Computed values

| compound | case | functional | remark | result |
|---|---|---|---|---|
| hydroxylated m-ZrO₂(1̄11) surface (4.5 bridging OH/nm²) | reaction O-H* + Si(nPr)(OMe)3 → O-Si(nPr)(OMe)2* + MeOH (Si(nPr)(OMe)3 = trimethoxy(propyl)silane), 1.33 nm² of surface per supercell | HSE06-D3(BJ)//r2SCAN+rVV10 | r2SCAN+rVV10 missed its lab check on barriers; includes a rearrangement of the surface | activation barrier from the adsorbed state 0.53 eV |
| WSe₂ (5 ML, AbA BcB AbA CaC AcA stacking) | stacking notation starts at the bottom, capitals mark anions | r2SCAN+rVV10 | not checked against measurements | theoretical band-gap energy 1.22 eV |
| (111)-oriented rock-salt MgO/BeO superlattice | (m, n) = (3, 1) cation layers, stress σ = 0, space group C2/m | GGA-PBEsol | not checked against measurements; the rock-salt cell is probably only metastable | lowest zone-center optical phonon frequency of the 32-atom cell without LO-TO splitting 144 1/cm; maximum zone-center optical frequency ω_max for the 32-atom cell excluding LO-TO splitting 1136 1/cm |
| amorphous oxide of Ga and Zn in the atomic ratio 1:1 | Zn atom (neighbours O at 1.85, 1.95 and 1.96 Å; nearest metal Ga at 3.01 Å; 2.14 Å from the defect) at an O vacancy (charge +1; the missing O was bonded to 1 Ga and 2 Zn; nearest metals Ga at 1.7 Å, Zn at 2.0 Å, Zn at 2.1 Å, Zn at 2.9 Å and Zn at 3.8 Å) | r²SCAN | a learned potential made the glass; this form is never the stable one in HSE06 | s-orbital spin population in the atom's PAW sphere 0.000 electrons; p spin population ρp inside the atom's PAW sphere 0.010 electrons; d-orbital spin population in the atom's PAW sphere 0.015 electrons |
| gas-phase DEA channel Zr(SiH₃)₄ + e⁻ → Zr(SiH₃)₃⁻ + SiH₃ | - | r2SCAN-D4//ωB97X-D3(BJ) | not checked against measurements | thermochemical threshold at 0 K 0.16 eV |
| hydroxylated α-Al2O3(0001), with 15.3 bridging OH per nm² | reaction O-H* + SiH2Cl2 → O-SiH2Cl* + HCl (first ligand exchange), 1.37 nm² cell | r2SCAN+rVV10 | not checked against measurements | adsorption energy before reaction (negative if bound) -0.57 eV; energy of reaction between isolated reactants and isolated products 0.10 eV; reaction energy from separated reactants to separated products, best site found -0.42 eV; energy of the adsorbed products relative to the separated reactants, before desorption -0.27 eV; desorption energy of the gas-phase product 0.37 eV |
| F-covered Si₀.₅Ge₀.₅(100) surface (2×1, 1 F on each dimer atom) | etch step (*Ge)(*GeF)(*Si)SiF + HF(g) → (*Ge)(*GeF)SiF2 + *SiH (HF breaking the Si-Si back bond), Si site with initial bond lengths Si–F 1.59 Å, Si–Si 2.35 Å, Si–Ge 2.39 and 2.47 Å, cleavage of the 2.35 Å bond, 1.22 nm² surface cell | r2SCAN+rVV10 | not checked against measurements; one random arrangement of the alloy | reactant adsorption energy (negative if bound) -0.60 eV; energy of the product state with respect to the non-interacting reactants -0.93 eV |
| Y-substituted polar orthorhombic ZrO₂ with Y on 12.5% of cation sites and 3.12% of the O sites vacant to compensate it | (001) film, +2% epitaxial strain, one Zr₂₈Y₄O₆₂ SQS supercell | GGA-PBEsol | not checked against measurements; a more distorted form of the stress-free polar phase is lower | a lattice parameter 5.374 angstrom; b lattice parameter 5.191 angstrom; unit-cell parameter c 5.074 angstrom |
| amorphous InGaZnO₄ with a low mass density of 5.53 g cm⁻³ | H atom (neighbours In at 1.92 Å (which has 5 O), In at 1.95 Å (5 O); nearest O at 2.85 and 2.86 Å) at an O vacancy holding two H (charge +2; as one H on metal and a hydroxyl; the missing O was bonded to 2 In and 1 Zn; nearest metals In at 2.1 Å, In at 2.1 Å, Zn at 2.6 Å, Zn at 3.6 Å and Zn at 3.6 Å) | r²SCAN | such values missed their lab check, which had only other elements; a learned potential made the glass | ²H quadrupolar coupling constant (C_Q) 0.058 MHz; electric-field-gradient (EFG) asymmetry η 0.15 |
| bare Co(0001) surface | surface Co atom (bonded to H and 9 Co, and to As of the adsorbate; 0.1 Å above the adsorbate-free surface's top heavy atom) beside reacted AsH3 (split into As (on Co) and 3 × H (on Co)), coverage = 1.19/nm2 | RPBE ΔSCF on r2SCAN+rVV10 geometries | its lab check passed, but had no case like this; other products may be lower; about the mean of a spin-split line | Co 2p3/2 chemical shift referenced to the substrate's own Co 2p3/2 line -0.13 eV |
| 4H-carborundum | F_C, 4H polytype, charge 0, spin 1/2, on the quasi-cubic site of C, about Cs symmetry, nucleus: Si with 4 C at 1.88 to 1.89 Å, 4.93 Å from the atom with the most spin, mean of 2 alike | r2SCAN on HSE06 geometries | - | N↑ − N↓ in the atom's Voronoi cell 0.009 electrons |
| reaction [Ni(H₂O)₆]²⁺ + C₂H₆O₇P₂²⁻ ⇌ [Ni(C₂H₆O₇P₂)(H₂O)₄] + 2 H₂O in aqueous solution | ligand, in any protonation state: 1-hydroxyethane-1,1-diphosphonate | PBE0-D3(BJ)/SMD//B3LYP-D4 with 12 explicit outer waters | the same calculation in ωB97M-V/SMD missed its lab check; the method's mean absolute error on like measurements is 2.2 log units | decadic logarithm of the complexation constant at 25 °C 10.4 |
| Σ77 (8-23)[11-2] symmetric tilt grain boundary in diamond-cubic Si | - | GGA-PBEsol | not checked against measurements | work of separation into two free surfaces 2.19 J/m² |
| Sc-doped wurtzite GaN with Sc on 20.8% of cation sites | cell and ions relaxed to zero stress, single Ga₃₈Sc₁₀N₄₈ SQS cell | HSE | - | a lattice parameter 3.257 angstrom; unit-cell parameter c 5.205 angstrom |
| an isolated pair of neutral Se and Hg atoms | lowest electronic state found, classical scattering by the repulsive part of the potential, Se striking Hg at rest, by laboratory energy | scalar-relativistic r2SCAN | not checked against measurements | Sn at 139 eV 279 eV Å²; Sn at 418 eV 549 eV Å²; Sn at 1394 eV 1050 eV Å²; Sn at 4181 eV 1730 eV Å² |
| a-In-Ga-Zn-O (In:Ga:Zn = 3:1:1) containing an H_i defect | mean over samples, EF = E_CBM, vs. ½H₂ | DD-PBE0 | a learned potential made the glass; not checked against measurements | formation energy E^f[X^q] of the lowest-energy site, q = +1 -1.00 eV; energy of formation at the most favourable site (charge -1, only the hydride included at -1) 0.62 eV |